Simulation summary

At the PBEsol level, C2Mo2N3Ti3 (space group R3m) (at 5 GPa) shows a cell volume per atom of 9.5 Å3/atom.
According to WC, stannite-type CoCu2S4Sn (remark: not the ground state) has an electronic density of states near the Fermi level (within about 0.2 eV) of 0.465 states/eV per atom, a spin polarisation of the electronic states near the Fermi level of -46.56 % and a maximum spin magnetic moment on a single atom of 1.742 μ_B.
According to BEEF-vdW, PRe3 (space group I-4) (remark: doubtful: it includes the strain energy of another functional's geometry) has a formation enthalpy of -0.02 eV per atom.
At the SCAN level, Cl3CsNb (space group P63/mmc) (on the lattice of CsVCl3) (remark: doubtful: a missing or small moment may come from starting with too little spin, or none) shows a theoretical bandgap energy of 0.00 eV.